AuFe4Zr in F-43m by r²SCAN+rVV10 => total magnetic moment per atom 1.5 μB per atom
Ba2InNi2 in R-3m, P = 4 GPa by PET-OMat-S (machine-learned potential) => volume 28 Å³ per atom
Cl4La4Se3Te in Fmm2 by SevenNet-0+D3(BJ) (machine-learned potential) (remark: doubtful: the cell and its end members may not have kept one structure) => ΔH_mix relative to LaSeCl (Pmmn) and LaTeCl (Pmmn) 17.31 meV/atom
Hf4InN2Sn in P-6m2 by BEEF-vdW => enthalpy of formation -1.0 eV atom⁻¹
AuBa2ClO2 in R-3m by PBEsol => Hill-averaged shear modulus GH 13.97 GPa, Young's modulus (Voigt–Reuss–Hill average) 38.13 GPa, C11 74.16 GPa, C12 43.29 GPa, C13 32.61 GPa
S5TeW3 in Cm by r²SCAN+D3(BJ) => min. optical phonon freq. at Γ (imag. as negative) 116.3 cm⁻¹
AsBaO6Sb in P312, P = 16 GPa by r2SCAN => calculated electronic band gap 4.5 eV
BaCrOS in P2_1/m by PBEsol => mean bond length between the Cr site and its 2 nearest neighbours 1.874 Å
Ti2Rh in I4/mmm, -1.2% biaxial strain in the (001) plane by r2SCAN => lattice constant a 3.013 Å, unit-cell parameter c 9.926 Å, crystallographic density Dx 7.320 g cm⁻³, mean nearest-neighbour distance 2.666 Å, shortest bond length from Rh to its first coordination sphere 2.666 Å, longest Rh bond length in the first coordination shell 2.666 Å; vs experiment: unstrained Ti2Rh (MoSi2 type, I4/mmm): a = 3.078, c = 9.882 Å; unstrained Ti2Rh (phase not stated): density = 6.76 g/cm³
Ag8Al in I4/mmm, (110) plane strained biaxially by -3% by PBEsol => volume 16 Å³ per atom
CeAg2In in Fm-3m by PBEsol+D3 => total magnetic moment per atom 0.2 μB per atom
AcRbSe2 in P6_3/mmc by r2SCAN => min. optical phonon freq. at Γ (imag. as negative) 25.80 cm⁻¹, direction-averaged optical dielectric constant 4.411, long-wavelength refractive index n∞ averaged over polarisation directions 2.100, birefringence Δn (ne − no) -0.211
Mo2N3Ta in R32 by HSE06 => enthalpy of formation -0.6 eV atom⁻¹
Mg3HgSe4 in R-3m by r2SCAN => hole eff. mass (directional harmonic avg.) 0.513 mₑ
HfMoS8Sn2 in C2/m by MACE-MPA-0 (machine-learned potential) (remark: without LO-TO splitting) => top zone-centre optical mode 315 cm⁻¹
BaLiP in P6_3/mmc by r2SCAN => enthalpy of formation -1.1 eV atom⁻¹
Mn3Pt2 in P4/mmm by PBEsol+SOC (remark: not the ground state; doubtful) => total magnetic moment per atom 1.8 μB per atom
AgF2K in P6_3/mmc by PET-MAD-S 1.6 (machine-learned potential) => C44 6.47 GPa, polycrystalline Poisson's ratio ν (Hill average) 0.413
HgZnPb2As4 in I-4 by r2SCAN => enthalpy of formation 0.0 eV atom⁻¹
InKO2 in R-3m by PBEsol (remark: without LO-TO splitting) => top zone-centre optical mode 468 cm⁻¹
MgO8S2Sr in R-3, (0001) plane strained biaxially by -1.5% by HSE06 => strain perpendicular to the (0001) plane 1.554 %
Hf2SnS4Se2 in P-3m1, +5.4% shear strain between [0001] and [1-100] by MACE-MPA-0+D3(BJ) (machine-learned potential) => ΔE vs. the undeformed cell 1.337 meV/atom, shear stress 0.311 GPa
CuLiSc2Se4 in I-42m, +1.8% [100]/[001] shear strain by HSE06 => calculated electronic band gap 2.6 eV
Cu2HfY in P4/mmm by LDA => density of states within about 0.2 eV of the Fermi energy 1.161 states/eV per atom, average vF 2.510 10⁵ m/s